Simulation summary

cubic TaC [Fm-3m, cubic], added Sn atom, having taken the site of one C, which it pushed off by DFT (r2SCAN) => Bader charge of Sn -0.27 e, magnetic moment of Sn 0 μB, relaxation volume 29.4 Å³, shortest Sn-C distance 2.07 Å, shortest Sn-Ta distance 2.54 Å
single Sn atom on freestanding monolayer 1H-MoSe2 with an O_Se substitutional defect in the upper face, where it lands from above by r2SCAN+rVV10 => Bader charge of Sn 0.55 e, Hirshfeld moment of Sn 1.00 μB, net spin moment 2 μB, shortest Sn-O distance 2.19 Å
interstitial Sn in amorphous Si2N2O, charge +1, mean over cells' lowest sites by DFT (r2SCAN) (remark: a learned potential made the glass; the guest binds to a flaw of the glass in some cells) => Bader charge of Sn 0.86 e, net spin moment 1 μB
interstitial Sn in amorphous La2O3, charge +1, mean over cells' lowest sites by DFT (r2SCAN) (remark: a learned potential made the glass; charge or spin leaves the guest in some cells) => Bader charge of Sn 0.79 e, net spin moment 1 μB
orthorhombic Mo2C [Pbcn, orthorhombic], tin substitutional on carbon by DFT (r2SCAN) => Bader charge of Sn -0.10 e, magnetic moment of Sn 0 μB, relaxation volume 17.8 Å³, shortest Sn-Mo distance 2.48 Å, shortest Sn-C distance 2.75 Å
trigonal W2C [P-31m, trigonal], vacancy-mediated tin diffusion, on W's site, paired with a vacancy of W by DFT (r2SCAN) => Bader charge of Sn (in the lowest state) 0.31 e, magnetic moment of Sn (in the lowest state) 0 μB, relaxation volume (in the lowest state) 1.1 Å³, shortest Sn-C distance (in the lowest state) 2.59 Å, shortest Sn-W distance (in the lowest state) 2.72 Å
hexagonal TaSi2 [P6_222, hexagonal], tin substitutional on tantalum by DFT (r2SCAN) => Bader charge of Sn 0.49 e, magnetic moment of Sn 0 μB, relaxation volume 8.6 Å³, shortest Sn-Si distance 2.70 Å, shortest Sn-Ta distance 3.23 Å
beta-Ga2O3 [C2/m, monoclinic], tin–zinc defect pair (Sn_Ga–Zn_Ga), charge 0, on the Ga site with 6 O at 1.94 to 2.07 Å, atom: Sn with 6 O at 1.99 to 2.12 Å, part of the defect by DFT (r2SCAN) => Bader charge of Sn (ground state) 2.56 e
interstitial Sn in amorphous Zr2Al2O7, charge 0, mean over cells' lowest sites by DFT (r2SCAN) (remark: a learned potential made the glass; charge or spin leaves the guest in some cells) => Bader charge of Sn 0.91 e, net spin moment 0.0 μB
TiB2 [P6/mmm], Sn migration by the interstitial mechanism by DFT (r2SCAN) => Bader charge of Sn (at the transition state) 0.38 e, magnetic moment of Sn (at the transition state) 0 μB, relaxation volume (at the transition state) 31.7 Å³, shortest Sn-B distance (at the transition state) 2.25 Å, shortest Sn-Ti distance (at the transition state) 2.42 Å
bare GaN(10-10), Sn atom (bonded to 4 N, and to N of the surface) of intact adsorbed Sn(NMe2)4, coverage 1.01 per nm² by r2SCAN on r2SCAN+rVV10 geometries => Bader charge of Sn (ground state) 2.12 e, Bader charge of Sn (with the core hole, counting its charge) 2.28 e, adsorbate's gain of Bader electrons with the core hole (which overstates the charge transfer) 0.33
zinc-blende CdTe [F-43m, cubic], tin substitutional on cadmium, charge +2, atom: Sn with 4 Te at 2.81 Å, part of the defect by DFT (r2SCAN) => Bader charge of Sn (ground state) 0.82 e